La2Cu2PbSn in P-6m2, -0.8% biaxial strain in the (0001) plane by DFT (LDA) → DOS near EF (about ±0.2 eV) 0.332 states/eV per atom, E_strain 1.434 meV/atom, avg. in-plane stress (+ = tension) -1.248 GPa
C54H58Ge2 in P-1 by DFT (LDA) (remark: doubtful: it includes the strain energy of another functional's geometry) → formation energy per atom -0.09 eV atom⁻¹
Ti2Nb4Ni9 in C2/m by MACE-MPA-0 (machine-learned potential) → mean atomic volume 13.5 Å³/atom
SnZnCa2BaSiO8 in P3 by DFT-HSE06 (remark: doubtful: it includes the strain energy of another functional's geometry) → formation energy per atom -2.48 eV atom⁻¹
Al2AgBa2O6 in C2/m by WC (remark: doubtful: it includes the strain energy of another functional's geometry) → formation energy per atom -2.38 eV atom⁻¹
Ta5WMn4 in P4/mmm, at 3 GPa by DFT-r2SCAN → lattice parameter a 3.069 angstrom, length of lattice vector c 15.45 angstrom, density 14.94 g/cm³, ⟨dNN⟩ 2.654 angstrom, shortest bond length from Mn to its first coordination sphere 2.642 angstrom, distance from Mn to its farthest first-shell neighbor 2.649 angstrom
SnCaK2O4 in P2/m by TM → electron band mass 0.33 m_e
Lu4CSeS in Imma by WC → DOS near EF (about ±0.4 eV) 0.480 states/eV per atom
ScSrS2 in R-3m by PET-OMAD-S (machine-learned potential) → lowest Γ-point phonon frequency excluding acoustic modes (imaginary reported as negative) 148.8 1/cm
Fe13Ge3 in Pm-3m, -1.5% uniaxial strain along [110] by PBEsol+DMFT → computed energy gap 0.00 eV
Mo2VZrN4 in P-1 by r²SCAN+rVV10 → formation energy per atom -0.99 eV atom⁻¹
ScCuBe2Te4 in Ama2 by DFT-r2SCAN (remark: doubtful) → electron band mass 1.07 m_e